DFT results

formula, symmetry, method, computed band gap [eV]
CaPdAlSi2, No. 119, HSE06 hybrid DFT, 0.00